W2Mo2S7Te (space group Cm), neutral Mo interstitial, 24-atom cell, from the pure elements by PET-OMAD-S (machine-learned potential) (remark: doubtful: it includes the strain energy of another functional's geometry) -> formation energy E_f 1.44 eV
RuCuAl (space group Fmmm), neutral Ru-on-Cu antisite, 24-atom cell, from the pure elements by GGA-PBE (remark: doubtful: it includes the strain energy of another functional's geometry) -> formation energy E_f 0.58 eV
C2 Si1 Ti1 (space group P63mc), neutral missing C atom (next to 3 Si and 1 Ti), 32-atom host supercell, chemical potentials taken from the elemental phases by r²SCAN (remark: doubtful: it includes the strain energy of another functional's geometry) -> formation energy E_f 2.52 eV
phenacite-type germanium(IV) nitride, neutral missing N atom (site 2 of 2), 28-atom host supercell, N-rich regime by GGA-PBE -> formation energy E_f 2.30 eV
Co1 Ga5 Y1 (space group P4/mmm), neutral Ga-on-Y antisite defect, 28-atom host supercell, chemical potentials taken from the elemental phases by SevenNet-0 (machine-learned potential) -> formation energy E_f 2.66 eV
L11 PtCu (space group R-3m), neutral Pt vacancy, 32-atom cell, Pt-rich by GGA-PBE -> formation energy E_f 1.79 eV
B1 Ga1 Sb2 (space group R3m), neutral missing Sb atom (next to 3 B and 1 Ga), 28-atom host supercell, chemical potentials taken from the elemental phases by MACE-MPA-0 (machine-learned potential) -> formation energy E_f 0.41 eV
As2 Ga1 In2 Sb1 (space group P3m1), neutral missing As atom (next to 1 Ga and 3 In), 24-atom host supercell, chemical potentials taken from the elemental phases by GGA-PBEsol -> formation energy E_f 2.17 eV